First-principles data

bare W(110), reaction C7H18NSi* → CH2* + C6H16NSi* at a full inhibitor layer of (diethylamino)trimethylsilane (bound by SiMe3(NEt2) → SiC7H18N* + ½ H2; 2.0 per nm²), 1.48 nm² cell; transition-state theory on optB88-vdW//r2SCAN+rVV10 (remark: r2SCAN+rVV10 missed its lab check on layers' densities and losses; the products may lie far above their lowest places; with estimated vibrations); log10 of the reverse rate constant in s⁻¹ (250 °C): 8.2